First-principles data

Crystal, Functional, Remark, Result
"non-crystalline C51H49 (at.%, density 1.513 g/cm³)", r2SCAN+rVV10, a learned potential made the glass, specific heat capacity in the harmonic approximation at 500 K 1.87 J/(g K); specific heat capacity in the harmonic approximation at 600 K 2.14 J/(g K)
"non-crystalline Si83N10H7 (at.%, density 2.191 g/cm³)", r2SCAN+rVV10, a learned potential made the glass, specific heat capacity in the harmonic approximation at 500 K 0.886 J/(g K); specific heat capacity in the harmonic approximation at 600 K 0.915 J/(g K)
non-crystalline (In2O3)0.527(ZnO)0.473, r2SCAN+rVV10, a learned potential made the glass, specific heat capacity in the harmonic approximation at 500 K 0.443 J/(g K); specific heat capacity in the harmonic approximation at 600 K 0.455 J/(g K)
non-crystalline Sb25Se44S31, r2SCAN+rVV10, a learned potential made the glass, specific heat capacity in the harmonic approximation at 100 K 0.227 J/(g K); specific heat capacity in the harmonic approximation at 150 K 0.270 J/(g K); specific heat capacity in the harmonic approximation at 200 K 0.292 J/(g K); specific heat capacity in the harmonic approximation at 250 K 0.305 J/(g K); specific heat capacity in the harmonic approximation at 300 K 0.312 J/(g K); specific heat capacity in the harmonic approximation at 400 K 0.320 J/(g K)
non-crystalline 71ZrO2·13.5Ta2O5·11Al2O3·4.5Lu2O3, r2SCAN+rVV10, a learned potential made the glass, specific heat capacity in the harmonic approximation at 100 K 0.156 J/(g K); specific heat capacity in the harmonic approximation at 150 K 0.242 J/(g K); specific heat capacity in the harmonic approximation at 200 K 0.311 J/(g K); specific heat capacity in the harmonic approximation at 250 K 0.363 J/(g K); specific heat capacity in the harmonic approximation at 300 K 0.402 J/(g K); specific heat capacity in the harmonic approximation at 400 K 0.452 J/(g K)
a-Fe61B21P18, r2SCAN, a learned potential made the glass, specific heat capacity in the harmonic approximation at 100 K 0.241 J/(g K); specific heat capacity in the harmonic approximation at 150 K 0.351 J/(g K); specific heat capacity in the harmonic approximation at 200 K 0.421 J/(g K); specific heat capacity in the harmonic approximation at 250 K 0.467 J/(g K); specific heat capacity in the harmonic approximation at 300 K 0.498 J/(g K); specific heat capacity in the harmonic approximation at 400 K 0.534 J/(g K)
non-crystalline 46.1SnO2·21.2In2O3·32.7SiO2, r2SCAN+rVV10, a learned potential made the glass, specific heat capacity in the harmonic approximation at 100 K 0.174 J/(g K); specific heat capacity in the harmonic approximation at 150 K 0.258 J/(g K); specific heat capacity in the harmonic approximation at 200 K 0.324 J/(g K); specific heat capacity in the harmonic approximation at 250 K 0.375 J/(g K); specific heat capacity in the harmonic approximation at 300 K 0.414 J/(g K); specific heat capacity in the harmonic approximation at 400 K 0.467 J/(g K)
non-crystalline 79.5ZrO2·20.5Al2O3, r2SCAN+rVV10, a learned potential made the glass, specific heat capacity in the harmonic approximation at 100 K 0.181 J/(g K); specific heat capacity in the harmonic approximation at 150 K 0.297 J/(g K); specific heat capacity in the harmonic approximation at 200 K 0.392 J/(g K); specific heat capacity in the harmonic approximation at 250 K 0.464 J/(g K); specific heat capacity in the harmonic approximation at 300 K 0.517 J/(g K); specific heat capacity in the harmonic approximation at 400 K 0.587 J/(g K)
amorphous Ta55Al45 oxide, r2SCAN+rVV10, a learned potential made the glass, specific heat capacity in the harmonic approximation at 500 K 0.452 J/(g K); specific heat capacity in the harmonic approximation at 600 K 0.472 J/(g K)
non-crystalline (In2O3)0.639(ZnO)0.213(SnO2)0.148, r2SCAN+rVV10, a learned potential made the glass, specific heat capacity in the harmonic approximation at 100 K 0.169 J/(g K); specific heat capacity in the harmonic approximation at 150 K 0.245 J/(g K); specific heat capacity in the harmonic approximation at 200 K 0.302 J/(g K); specific heat capacity in the harmonic approximation at 250 K 0.343 J/(g K); specific heat capacity in the harmonic approximation at 300 K 0.372 J/(g K); specific heat capacity in the harmonic approximation at 400 K 0.407 J/(g K)
amorphous Co57Ni27Y16, r2SCAN, a learned potential made the glass, specific heat capacity in the harmonic approximation at 500 K 0.382 J/(g K); specific heat capacity in the harmonic approximation at 600 K 0.385 J/(g K)
non-crystalline 85.1ZnO·14.9Ga2O3, r2SCAN+rVV10, a learned potential made the glass, specific heat capacity in the harmonic approximation at 500 K 0.570 J/(g K); specific heat capacity in the harmonic approximation at 600 K 0.587 J/(g K)
a-Fe54Co34Ta12, r2SCAN, a learned potential made the glass, specific heat capacity in the harmonic approximation at 500 K 0.337 J/(g K); specific heat capacity in the harmonic approximation at 600 K 0.340 J/(g K)
non-crystalline Si11B26C54N9 (density 2.165 g/cm³), r2SCAN+rVV10, a learned potential made the glass, specific heat capacity in the harmonic approximation at 500 K 1.27 J/(g K); specific heat capacity in the harmonic approximation at 600 K 1.40 J/(g K)
non-crystalline 30.2Ga2O3·28.6Bi2O3·41.3TeO2, r2SCAN+rVV10, a learned potential made the glass, specific heat capacity in the harmonic approximation at 500 K 0.369 J/(g K); specific heat capacity in the harmonic approximation at 600 K 0.380 J/(g K)
non-crystalline 76SnO2·24SiO2, r2SCAN+rVV10, a learned potential made the glass, specific heat capacity in the harmonic approximation at 500 K 0.502 J/(g K); specific heat capacity in the harmonic approximation at 600 K 0.523 J/(g K)
a-W79B21, r2SCAN, a learned potential made the glass, specific heat capacity in the harmonic approximation at 500 K 0.160 J/(g K); specific heat capacity in the harmonic approximation at 600 K 0.163 J/(g K)
amorphous Zr90Hf10 oxide, r2SCAN+rVV10, a learned potential made the glass, specific heat capacity in the harmonic approximation at 100 K 0.164 J/(g K); specific heat capacity in the harmonic approximation at 150 K 0.260 J/(g K); specific heat capacity in the harmonic approximation at 200 K 0.335 J/(g K); specific heat capacity in the harmonic approximation at 250 K 0.390 J/(g K); specific heat capacity in the harmonic approximation at 300 K 0.430 J/(g K); specific heat capacity in the harmonic approximation at 400 K 0.480 J/(g K)
a-Zr66.7Co16.6Fe16.6, r2SCAN, a learned potential made the glass, specific heat capacity in the harmonic approximation at 500 K 0.307 J/(g K); specific heat capacity in the harmonic approximation at 600 K 0.308 J/(g K)
amorphous La40Ti32Ta28 oxide, r2SCAN+rVV10, a learned potential made the glass, specific heat capacity in the harmonic approximation at 500 K 0.431 J/(g K); specific heat capacity in the harmonic approximation at 600 K 0.445 J/(g K)
"non-crystalline Si10C90 (at.%, density 3.299 g/cm³)", r2SCAN+rVV10, a learned potential made the glass; the glass is under strong stress, specific heat capacity in the harmonic approximation at 500 K 1.13 J/(g K); specific heat capacity in the harmonic approximation at 600 K 1.29 J/(g K)
non-crystalline Ge27Si24Te23Se26, r2SCAN+rVV10, a learned potential made the glass, specific heat capacity in the harmonic approximation at 100 K 0.204 J/(g K); specific heat capacity in the harmonic approximation at 150 K 0.249 J/(g K); specific heat capacity in the harmonic approximation at 200 K 0.275 J/(g K); specific heat capacity in the harmonic approximation at 250 K 0.291 J/(g K); specific heat capacity in the harmonic approximation at 300 K 0.300 J/(g K); specific heat capacity in the harmonic approximation at 400 K 0.311 J/(g K)
non-crystalline Si0.72Y0.28O0.78N0.72, r2SCAN+rVV10, a learned potential made the glass, specific heat capacity in the harmonic approximation at 100 K 0.195 J/(g K); specific heat capacity in the harmonic approximation at 150 K 0.315 J/(g K); specific heat capacity in the harmonic approximation at 200 K 0.419 J/(g K); specific heat capacity in the harmonic approximation at 250 K 0.505 J/(g K); specific heat capacity in the harmonic approximation at 300 K 0.575 J/(g K); specific heat capacity in the harmonic approximation at 400 K 0.679 J/(g K)
amorphous Nb39La37Ti24 oxide, r2SCAN+rVV10, a learned potential made the glass, specific heat capacity in the harmonic approximation at 100 K 0.192 J/(g K); specific heat capacity in the harmonic approximation at 150 K 0.283 J/(g K); specific heat capacity in the harmonic approximation at 200 K 0.351 J/(g K); specific heat capacity in the harmonic approximation at 250 K 0.401 J/(g K); specific heat capacity in the harmonic approximation at 300 K 0.437 J/(g K); specific heat capacity in the harmonic approximation at 400 K 0.484 J/(g K)
a-Ni42W35B15P8, r2SCAN, a learned potential made the glass, specific heat capacity in the harmonic approximation at 100 K 0.138 J/(g K); specific heat capacity in the harmonic approximation at 150 K 0.182 J/(g K); specific heat capacity in the harmonic approximation at 200 K 0.208 J/(g K); specific heat capacity in the harmonic approximation at 250 K 0.224 J/(g K); specific heat capacity in the harmonic approximation at 300 K 0.235 J/(g K); specific heat capacity in the harmonic approximation at 400 K 0.248 J/(g K)
non-crystalline 88TiO2·12PbO, r2SCAN+rVV10, a learned potential made the glass, specific heat capacity in the harmonic approximation at 100 K 0.211 J/(g K); specific heat capacity in the harmonic approximation at 150 K 0.329 J/(g K); specific heat capacity in the harmonic approximation at 200 K 0.423 J/(g K); specific heat capacity in the harmonic approximation at 250 K 0.494 J/(g K); specific heat capacity in the harmonic approximation at 300 K 0.546 J/(g K); specific heat capacity in the harmonic approximation at 400 K 0.613 J/(g K)
non-crystalline 24.7Li2O-75.3B2O3 (mol%), r2SCAN+rVV10, a learned potential made the glass, specific heat capacity in the harmonic approximation at 100 K 0.341 J/(g K); specific heat capacity in the harmonic approximation at 150 K 0.535 J/(g K); specific heat capacity in the harmonic approximation at 200 K 0.711 J/(g K); specific heat capacity in the harmonic approximation at 250 K 0.866 J/(g K); specific heat capacity in the harmonic approximation at 300 K 1.00 J/(g K); specific heat capacity in the harmonic approximation at 400 K 1.21 J/(g K)
non-crystalline Ge6Te34Se60, r2SCAN+rVV10, a learned potential made the glass, specific heat capacity in the harmonic approximation at 500 K 0.258 J/(g K); specific heat capacity in the harmonic approximation at 600 K 0.260 J/(g K)
non-crystalline 39.1Ta2O5·43.8HfO2·17.2Al2O3, r2SCAN+rVV10, a learned potential made the glass, specific heat capacity in the harmonic approximation at 100 K 0.128 J/(g K); specific heat capacity in the harmonic approximation at 150 K 0.192 J/(g K); specific heat capacity in the harmonic approximation at 200 K 0.244 J/(g K); specific heat capacity in the harmonic approximation at 250 K 0.284 J/(g K); specific heat capacity in the harmonic approximation at 300 K 0.314 J/(g K); specific heat capacity in the harmonic approximation at 400 K 0.354 J/(g K)
amorphous Zr50Nb29Ta21, r2SCAN, a learned potential made the glass; some cells are partly ordered, specific heat capacity in the harmonic approximation at 100 K 0.167 J/(g K); specific heat capacity in the harmonic approximation at 150 K 0.196 J/(g K); specific heat capacity in the harmonic approximation at 200 K 0.208 J/(g K); specific heat capacity in the harmonic approximation at 250 K 0.214 J/(g K); specific heat capacity in the harmonic approximation at 300 K 0.217 J/(g K); specific heat capacity in the harmonic approximation at 400 K 0.221 J/(g K)
non-crystalline 88.9SiO2·11.1Al2O3, r2SCAN+rVV10, a learned potential made the glass, specific heat capacity in the harmonic approximation at 500 K 0.978 J/(g K); specific heat capacity in the harmonic approximation at 600 K 1.04 J/(g K)
non-crystalline 75Ta2O5·25Al2O3, r2SCAN+rVV10, a learned potential made the glass, specific heat capacity in the harmonic approximation at 500 K 0.394 J/(g K); specific heat capacity in the harmonic approximation at 600 K 0.410 J/(g K)